| Formula | Case | Theory | Remark | Result |
|---|---|---|---|---|
| CCHCHC(C)C adsorbed on Ir(211) precovered with 3.7 O per nm² | 1.09 nm² cell | r2SCAN+rVV10//rev-vdW-DF2 | the same calculation in rev-vdW-DF2 missed its lab check on clean surfaces | formation energy (against CH4(g) and H2(g)) 8.72 eV; change in adsorption energy from the clean surface (positive if weaker) 1.63 eV |
| amorphous In-Ga-O with In:Ga = 1:1 | O atom (bonded to 1 In and 2 Ga; 1.90 Å from the defect) at interstitial H (charge +1; as a hydroxyl; nearest metals Ga at 2.4 Å, Ga at 2.5 Å, Ga at 2.5 Å, Ga at 2.6 Å and In at 3.2 Å) | r²SCAN | not checked against measurements; a learned potential made the glass; without the cell's charged background, about 0.2 eV higher per unit of positive charge; with the core hole its sign may differ | initial-state O 1s binding-energy shift (relative to its element's mean in the defect-free film) 0.08 eV; initial-state O 1s binding-energy shift (relative to the same atom without the defect) 0.45 eV |
| self-trapped holes (a peroxide at charge +2) in amorphous Ga-Zn oxide (Ga:Zn = 1:1) | average over sites at the VBM | HSE | a learned potential made the glass; not checked against measurements, and a related check on crystals missed | transition level below conduction band (+2/0) 2.21 eV; transition level above valence band (+2/0) 0.73 eV |
| an adlayer of atomic H on Al-terminated D023-ZrAl3(110) | 1.47 nm² cell | rev-vdW-DF2 | the surface itself rearranges | work function (23.8 per nm²) 4.89 eV; mean Bader charge per adsorbate (23.8 per nm²) -0.75 e |
| amorphous In-Ga-O with In:Ga = 2:1 | O atom (bonded to 3 In and 1 Ga; 2.89 Å from the defect) at interstitial H (charge +1; as a hydroxyl; nearest metals Ga at 2.6 Å, In at 2.7 Å, In at 2.8 Å, In at 2.8 Å and Ga at 3.1 Å) | r²SCAN | not checked against measurements; a learned potential made the glass; without the cell's charged background, about 0.2 eV higher per unit of positive charge; with the core hole its sign may differ | initial-state O 1s binding-energy shift (relative to its element's mean in the defect-free film) 0.18 eV; initial-state O 1s binding-energy shift (relative to the same atom without the defect) 0.03 eV |
| Sn:HfO2 in the antipolar Pbca phase, 6.25 cation% Sn | polar-phase (001) in-plane lattice, ε∥ = +2%, this phase in its lowest-energy epitaxial orientation, single quasirandom Hf30Sn2O64 supercell | GGA-PBEsol | not checked against measurements | shortest edge of the pseudocubic cell 4.914 Å; middle edge of the pseudocubic cell 5.117 Å; longest edge of the pseudocubic cell 5.339 Å |
| V_O defect in the interface region of a-La2O3 on a-HfO2 | 0.5 Å into the amorphous HfO2 from interface 1, total charge +1, reaction: H in the O vacancy → the vacancy + H on a nearby anion | HSE | one path at one site in one model; not checked against measurements | reaction energy (final less initial state) 2.65 eV |
| reaction Al(CH3CH(CH2)CH3)3* → Al(CH3CH(CH2)CH3)2* + CH3CH(CH2)CH3* on Al-terminated θ-CuAl2(001) precovered with 7.1 Cl per nm² | surface cell area 1.83 nm² | harmonic transition-state theory on rev-vdW-DF2 | this method missed its lab check on clean surfaces' barriers; the surface itself rearranges; it may split as it lands; the layer rearranges into a higher form than its reference, and a lower one may exist; may be too fast, as any rise to the separated fragments isn't counted | log10 of the forward rate constant in s⁻¹ (200 °C) 0.3; log10 of the forward rate constant in s⁻¹ (300 °C) 2.2; log10 of the forward rate constant in s⁻¹ (400 °C) 3.5 |